Simulation summary

Crystal	Space group	System	Functional	Remark	Result	observed
niobium phosphide (NbP)	I41md	(110) facet, d_slab = 7.0 Å	TPSS	-	E_vac − E_F 3.80 eV	-
CMoNTi3	C2	-	r2SCAN	-	V/N 12.8 A^3/atom	-
CoCuO4	Cmmm	-	MACE-MPA-0 (machine-learned potential)	-	G_H 31.51 GPa; aggregate Young's modulus Y (VRH) 88.49 GPa	-
ordered Ba0.5Sr0.5Si2(100) surface	I-4m2	d_slab = 6.7 Å	vdW-DF-cx	-	electronic density of states near the Fermi level (within about 0.2 eV) 0.404 states/eV per atom	-
ordered PtSeTe0.5S0.5	Pm	-	PBE+D3(BJ)	-	electronic density of states near the Fermi level (within about 0.4 eV) 0.280 states/eV per atom; enthalpy of mixing ΔH_mix from the P3m1 end members PtSeTe and PtSeS 19.52 meV per atom	-
Cr3Fe2	C2/m	-	PET-OMat-S (machine-learned potential)	-	formation energy 0.10 eV per atom	-
Zn2Al3	Immm	(010) surface, 7.1 Å film	PBEsol	-	surface energy γ 1.05 J/m2	-
Sn4GeSeTe4	Cm	neutral Ge-on-Sn antisite (site 4 of 4), 30-atom cell, from the pure elements	LAK	doubtful: it includes the strain energy of another functional's geometry	energy of formation 0.12 eV	-
AlGaAs2	P-4m2	(100) surface, 10.2 Å film	HSE06@PBE	-	electron affinity χ 4.08 eV	-
Cd	I4/mmm	(110) surface, 13.6 Å film	PBEsol	-	E_vac − E_F 4.01 eV	Cd (P63/mmc): work function = 4.22 eV (relatively uncertain, contact potential difference)
lanthanum yttrium oxide (LaYO3)	R32	(10-10) facet, d_slab = 3.5 Å	PBEsol	-	surface energy γ 0.72 J/m2	-
ordered Sc0.5Ga0.25Al0.25N	Pm	-	PBE	-	orientationally averaged electronic relative permittivity ε_r,∞ 6.128	-
pseudobrookite-type magnesium dititanate(001) surface	-	d_slab = 15.0 Å	PBEsol	-	calculated E_g (direct) 2.604 eV	bulk MgTi2O5 (Cmcm): band gap = 3.6 eV (298 K)
half-Heusler BiPtSc	-	-	PBEsol	-	V/N 22.3 A^3/atom	-
S2Sb2Te	-	isolated sheet	LDA	-	electron affinity χ 4.69 eV	-
ordered Mg0.8Zn0.2O	Immm	-	PBEsol+D3(BJ)	-	electron band mass 0.32 m_0	-
zinc-blende silicon carbide	-	-	r2SCAN	doubtful: it includes the strain energy of another functional's geometry	formation energy -0.36 eV per atom	formation enthalpy = -62.7 kJ/mol (3C, 298 K)
InN4Sc2Y(100) surface	I-4m2	d_slab = 11.5 Å	PBEsol	-	ionisation energy 3.77 eV	-
ordered Hg0.5Zn0.5Se(10-10) surface	P63mc	d_slab = 10.8 Å	PBEsol	-	ionisation energy 5.32 eV	-
MoSeS	C2/m	sheet, 2 layers	PBE+D3(BJ)	doubtful	electron band mass 0.74 m_0	-
calcium fluoride (CaF2)	Fm-3m	(111) facet, d_slab = 6.4 Å	PBE	-	electron affinity χ 1.50 eV	-
ordered Si1.5Ge1.5N4	Pm	aluminum-on-germanium substitution (Al_{Ge}) (site 1 of 3), substituted fraction x = 1/6	PBEsol	doubtful: the moment doesn't fit the electron count, so bands are partly filled on this k-mesh	total spin moment m_s of the cell 0.745 μB; largest single-site spin moment (m_max) 0.150 μB	-
ordered CdSe0.5S0.5(100) surface	Pmn21	d_slab = 4.3 Å	PBE	-	ionisation energy 5.89 eV	-
CMo3NTi(100) surface	Imm2	d_slab = 4.3 Å	LDA	-	electronic density of states near the Fermi level (within about 0.2 eV) 0.722 states/eV per atom	-